We ran r²SCAN on amorphous InGaZnO4 with an O vacancy, quenched at a rate of 270 K/ps (averaged over the O sites of 2 Ga + 2 Zn type) (remark: a learned potential made the glass; not checked against measurements) and found that its ΔE vs the average O site for the +2 charge state is 0.09 eV.